r2SCAN gives the thallium samarium fluoride TlSmF₄ (space group No. 62) a shear modulus G of 24 GPa and a Young's modulus of 64 GPa. r2SCAN predicts that a neutral O vacancy in wolframite-type ScNbO4 (space group P2/c) (O-rich) has a formation enthalpy of 6.16 eV. r2SCAN gives a (102)-oriented surface of lithium zinc fluoride Li₂ZnF₄ (space group No. 91) an E_surf of 0.64 J m⁻². r2SCAN+rVV10 predicts that KAgSn (space group Pnma) has a formation enthalpy of -0.13 eV per atom. r2SCAN gives a (0001)-oriented surface of lithium tantalum oxide LiTaO₂ (space group No. 194) (remark: may be polar) an E_surf of 2.17 J m⁻². r2SCAN predicts that a (0001)-oriented surface of zirconium molybdenum oxide ZrMo₂O₈ (space group No. 164) has an E_surf of 0.13 J m⁻². r2SCAN+rVV10 predicts that tetragonal double perovskite Sr₂GaSbO₆ has a formation enthalpy of -2.55 eV per atom. r2SCAN predicts that K₂Sc₂B₂TeO₁₀ (space group No. 14) has an average volume per atom of 11.6 Å³ per atom. r2SCAN predicts that La3Ru2Ga2 (space group P21/m) has a ρ of 7.66 g/cm³, a decomposition energy ΔEd (compound minus competing phases) of 42 meV/atom, a cohesive energy per atom of 4.83 eV per atom and a density of states at the Fermi energy of 0.75 per eV per atom. r2SCAN predicts that K2NaCl3 (space group P-3m1) has a formation enthalpy of -2.17 eV per atom. r2SCAN gives Ag₈Zn₄Al intermetallic (space group No. 12) (spin polarisation off) an average volume per atom of 16.0 Å³ per atom. r2SCAN predicts that a (100)-oriented surface of strontium calcium cadmium oxide Sr₄Ca₁₁CdO₁₆ (space group No. 139) has an E_surf of 0.68 J m⁻². r2SCAN+rVV10 predicts that BaSeF₆ (space group No. 166) has a formation enthalpy of -2.72 eV per atom. r2SCAN gives YOsB2 (space group Pnma) an average volume per atom of 12.4 Å³ per atom. HSE06 predicts that the magnesium boride MgB₄ (space group No. 62) has a calculated minimum direct band gap of 1.08 eV. r2SCAN gives Co₂CrGa Heusler alloy(100) an E_surf of 2.53 J m⁻². r2SCAN predicts that Zr₄CN (space group No. 74) has a formation enthalpy of -1.03 eV per atom. HSE06 gives the lead yttrium telluride PbY₂Te₄ (space group No. 62) a calculated minimum direct band gap of 1.78 eV and a calculated band gap with SOC of 1.44 eV. r2SCAN gives the erbium zirconium nitride ErZrN₂ (space group No. 166) (remark: 4f moments left out) a total magnetic moment per atom of 0.00 μ_B/atom. the study of a defect (r2SCAN, against HSE06's band edges, with one trapped carrier's self-interaction removed) gives As on S's site in Zn3BeS4 (space group R3m) an E_form (mid-gap Fermi level, growth conditions favoring the defect) of 0.57 eV. r2SCAN+U gives the strontium lead vanadium oxide Sr₃PbV₁₂O₃₂ (space group No. 12) (remark: the magnetic order is undecided) a largest local moment of 0.77 μ_B, a spontaneous magnetization of 0.07 T and a ferromagnetic stabilization energy relative to the lowest competing magnetic order of 0.0 meV per magnetic atom. r2SCAN gives auricupride (Cu₃Au) a ρ of 12.36 g/cm³, a decomposition energy ΔEd (compound minus competing phases) of -10 meV/atom, a cohesive energy per atom of 3.82 eV per atom and a density of states at the Fermi energy of 0.26 per eV per atom. r2SCAN+rVV10 gives the cesium dysprosium molybdenum oxide CsDyMo₂O₈ (space group No. 49) (spin polarisation off) a ρ of 5.42 g/cm³. the study of a defect (r2SCAN, against HSE06's band edges) predicts that interstitial Br in In3GaO6 (space group Ia-3) has an E_form (mid-gap Fermi level, growth conditions favoring the defect) of 5.15 eV and an interstitial formation energy at mid-gap (elemental reference) of 4.07 eV. r2SCAN+rVV10 gives Li₄MgAl intermetallic (space group No. 71) a formation enthalpy of -0.08 eV per atom. r2SCAN predicts that the (112) surface of BaAgTl3 (space group I4mm) has a ΔE_ads of undissociated H₂ at the r²SCAN level of -0.08 eV. r2SCAN+rVV10 gives the calcium yttrium telluride CaY₂Te₄ (space group No. 10) a calculated band gap of 0.89 eV. r2SCAN+rVV10 predicts that the manganese vanadium oxide MnV₂O₅ (space group No. 63) has a formation enthalpy of -2.52 eV per atom. r2SCAN gives Li3MgAl8 (space group P3m1) a r2SCAN-calculated adsorption energy E_ads for OH of -1.67 eV, a chlorine adsorption energy calculated with the r²SCAN functional of -1.93 eV and a ΔE(Cl*) − ΔE(OH*) computed with r2SCAN of -0.26 eV. r2SCAN gives the (51-1) surface of Cu8Au2Si (space group C2/m) an E_surf of 1.28 J m⁻². HSEsol gives Y7CuIn8Te16 (space group Cm) a total magnetic moment per atom of 0.00 μ_B/atom. r2SCAN gives the (011) surface of BaZr2O5 (space group Pnma) an E_surf of 0.91 J m⁻².